DFT results

Eu₂Y₂Se₅ (P2₁/c, no. 14) | DFT-r2SCAN | formation energy per atom: -2.3 eV/atom
Cu₈Cr₄Ge₇O₂₄ (P2/m, no. 10) | r²SCAN+U | bulk modulus B_0: 133 GPa
SrNb₂O₅ (P2/m, no. 10) | DFT-r2SCAN | formation energy per atom: -3.0 eV/atom
Ti₁₁CrAl₄ (Amm2, no. 38) | DFT-r2SCAN | formation energy per atom: -0.3 eV/atom
As7TeO20 (C2), start: HSE06 | G0W0@HSE06 | minimum direct energy gap E_g from HSE06-based G₀W₀: 2.55 eV | smallest vertical gap relative to the band gap E_g, both from HSE06-based G₀W₀: 0.32 eV
palmierite-type Ba₃V₂O₈ | DFT-r2SCAN | net magnetization: 0.0 Bohr magnetons per atom
FeBi (P6₃/mmc, no. 194) | r²SCAN+rVV10 (remark: the magnetic order is undecided) | site magnetic moment (max.): 2.82 μB | net magnetization: 0.74 T | abs(P(E_F)): 24 %
PtHg₃ (P4/nmm, no. 129) | DFT-r2SCAN | net magnetization: 0.0 Bohr magnetons per atom
B₆As (Cmcm, no. 63) | DFT-r2SCAN | shear modulus: 181 GPa | Young's modulus (Y): 413 GPa
Y₂Zr₂O₂N₂I₃F (P2₁/m, no. 11) | DFT-HSE06 | calculated minimum vertical gap between the valence and conduction bands: 2.48 eV | bandgap calculated with spin–orbit coupling (SOC): 2.25 eV
Mn₂CoAl₃ (C2/m, no. 12) | DFT-r2SCAN | theoretical density: 5.33 g/cm3 | signed distance to the hull of all other phases (positive above): 68 meV per atom | crystal binding energy relative to isolated atoms: 3.99 eV/atom | DOS at the Fermi level: 0.23 per eV per atom
PbSi₆ (R-3, no. 148) | DFT-r2SCAN | formation energy per atom: 0.2 eV/atom
YInTiO₅ (Cmc2₁, no. 36) | DFT-r2SCAN | cell volume per atom: 12 Å³/atom
Ca₂La₃V₃O₁₃ (P6₃/m, no. 176), (10-12) surface plane | DFT-r2SCAN | work function Φ: 3.3 eV
Ge₃N₄ (Pmn2₁, no. 31) | DFT-r2SCAN | formation energy per atom: -0.1 eV/atom; vs experiment: Ge3N4 (phase not stated): formation enthalpy -65.3 kJ/mol, or -0.0967 eV/atom (298 K)
Cu₂NiCl₆ (C2/m, no. 12) | r²SCAN+U | formation energy per atom: -0.8 eV/atom
Ni₂SiTe₄ (C2/m, no. 12) | r²SCAN+rVV10 | cell volume per atom: 24 Å³/atom
Mg₃O₂(TeO₃) (Cmc2₁, no. 36) | r²SCAN+rVV10 | formation energy per atom: -2.2 eV/atom
CaV₃O₇ (Pnma, no. 62) | r²SCAN+U | shear modulus: 39 GPa | Young's modulus (Y): 96 GPa
HfTa₂O₇ (P6₃/m, no. 176) | r²SCAN+rVV10 | cell volume per atom: 12 Å³/atom
ScIn₅Al₆O₁₈ (Pmc2₁, no. 26) | DFT-r2SCAN | net magnetization: 0.0 Bohr magnetons per atom
CsMgMnSb₂ (P4₂/mmc, no. 131) | DFT-r2SCAN | bulk modulus B_0: 20 GPa
Ta₅WAs₃ (Pnnm, no. 58) | DFT-r2SCAN | bulk modulus B_0: 214 GPa
TiVN₂ (R-3m, no. 166) | DFT-r2SCAN | min. optical phonon freq. (Γ point): 159 cm⁻¹ | maximum zone-center phonon frequency without the nonanalytic correction: 605 cm⁻¹
Au₂ZrOSe₄ (P1, no. 1) | r²SCAN+rVV10 | net magnetization: 0.0 Bohr magnetons per atom
YMn₂Si₂C (P4/mmm, no. 123) | DFT-r2SCAN | formation energy per atom: -0.5 eV/atom
LaYCo₂C₂ (P-4m2, no. 115), double counting: fixed, bands: pbesol, kelvin: 600 | PBEsol+DMFT at 600 K with a fixed double counting | minimum of the magnetic-ion character at the VBM and at the CBM (DMFT, 0 if gapless or if the gap is set by a wide band): 0.00 %
V₂SiO₄ (Pmma, no. 51) | r²SCAN+U | bulk modulus B_0: 193 GPa
BaCo₂SnN₂ (P1, no. 1) | DFT-r2SCAN | theoretical density: 6.06 g/cm3 | signed distance to the hull of all other phases (positive above): 189 meV per atom | crystal binding energy relative to isolated atoms: 4.21 eV/atom | DOS at the Fermi level: 0.49 per eV per atom
MnMo₂O₇ (C2/c, no. 15) | DFT-r2SCAN | calculated bandgap: 1.8 eV
W5Ge3 (I4/mcm), no spin | DFT-r2SCAN | theoretical density: 15.62 g/cm3 | crystal binding energy relative to isolated atoms: 6.21 eV/atom | DOS at the Fermi level: 0.50 per eV per atom
VMn₂C (Pnma, no. 62), j: 1.05, double counting: fixed, bands: r2scan, kelvin: 600 | r²SCAN+DMFT at 600 K with J = 1.05 eV and a fixed double counting | minimum of the magnetic-ion character at the VBM and at the CBM (DMFT, 0 if gapless or if the gap is set by a wide band): 0.00 %